Simulation summary

At the DFT (LDA) level, PbBi$_2$S$_4$ in R-3m shows a formation energy of -0.50 eV/atom.
According to DFT (r2SCAN), LiLa$_2$NbO$_6$ in P2$_1$/c ([001], [010] shear strain component = +1.5%) has a strain-induced change in total energy of 0.609 meV atom⁻¹ and a shearing stress of 1.008 GPa.
According to DFT (LDA), Ni$_6$Cu$_2$C in Fm-3m has a DOS within ~0.2 eV of E$_F$ of 0.967 states/eV per atom.
According to r2SCAN+rVV10, CaAu3B in P4mm has a formation energy of -0.32 eV/atom.
According to hybrid DFT (HSE06), Cu$_2$ZnSiS$_2$Te$_2$ in C2 (-0.75% (001) biaxial strain) (remark: without LO-TO splitting) has a top zone-centre optical mode of 485 1/cm.
At the r2SCAN+rVV10 level, boron nitride (BN) in P6$_3$/mmc (relaxed from the NiAs structure type) shows a relative energy E$_{rel}$ (reference: P63/mmc structure) of 1886 meV atom⁻¹.
According to DFT (r2SCAN), NbMnFe in Imma (remark: without LO-TO splitting) has a top zone-centre optical mode of 291 1/cm.
According to hybrid DFT (HSE06), Sr$_2$Cd$_3$O$_5$ in Immm (same cell size and shape as Sr$_2$Zn$_3$O$_5$) (remark: doubtful) has a calculated VBM–CBM gap of 0.68 eV.
According to hybrid DFT (HSE06), Pd2P4S5O7 in P1 has a calculated VBM–CBM gap of 2.57 eV.
According to hybrid DFT (HSE06), HfZrNi4Al2 in P-6m2 has an average volume per atom of 14.3 Å³ per atom.
According to r2SCAN+rVV10, TiCoSi in P4/nmm has a calculated VBM–CBM gap of 0.00 eV.
According to DFT (r2SCAN), ZnTaN$_2$ in P4/mmm (same cell size and shape as MgTaN$_2$) has a DOS within ~0.2 eV of E$_F$ of 0.193 states/eV per atom, a Fermi-surface average of v$_F$ of 8.478 10⁵ m/s, an intraband plasma frequency ω$_p$ (isotropic average) of 6.374 eV, a ħω_p,ab of 6.738 eV, a ħω_p,c of 5.575 eV and an orientationally averaged ρλ figure of merit of 11.31 10⁻¹⁶ Ω m².
According to DFT-PBEsol, MoSi2-type Au$_2$Al (-0.8% uniaxial deformation along [110]) (remark: without LO-TO splitting) has a top zone-centre optical mode of 210 1/cm.
At the DFT-PBEsol level, Y$_2$TeSe in R3m (-0.75% uniaxial deformation along [11-20]) (remark: doubtful) shows a Fermi-surface average of v$_F$ of 3.042 10⁵ m/s.
According to PET-OMAD-S (machine-learned potential), Au2Sn in I4/mmm has a VRH shear modulus G of 16.17 GPa, a VRH Young's modulus of 46.14 GPa, a c$_{11}$ of 104.8 GPa, a c$_{12}$ of 97.53 GPa, a c$_{13}$ of 99.57 GPa and a c$_{33}$ of 178.9 GPa.
At the MS-B86bl level, SnPb$_3$CGe$_3$ in P3m1 shows an average volume per atom of 27.9 Å³ per atom.